At the transition-state theory on rev-vdW-DF2//r2SCAN+rVV10 (no better than guessing on published processes) level, the initial uptake of bis(ethylcyclopentadienyl)ruthenium after the inhibitor butanal (100 Pa; a full layer wherever it stays) on clean TiN(100) versus NH$_{2}$/NH-terminated amorphous Si$_{3}$N$_{4}$ (4.3 and 4.3 nm⁻², respectively) (precursor pressure of 10 Pa) (remark: this method missed its lab check on sticking probabilities; first steps on ideal surfaces, not a film's selectivity; one patch of a glass that a learned potential made; the slab has a lower form; this approach missed its lab check on selectivity; uptake on Si3N4 is rough; uptake on TiN(100) is rough) shows a lg of the uptake rate on TiN(100) relative to that on Si$_{3}$N$_{4}$, at 150 °C of -11.7, a lg of the uptake rate on TiN(100) relative to that on Si$_{3}$N$_{4}$, at 250 °C of -9.4 and a lg of the uptake rate on TiN(100) relative to that on Si$_{3}$N$_{4}$, at 350 °C of -7.8.
According to ωB97X-D3(BJ), gaseous ReOF2⁺ (triplet, cation of: difluorooxorhenium) (remark: a ground state's spin is unsure) has an energy of zero-point vibrations of 0.202 eV.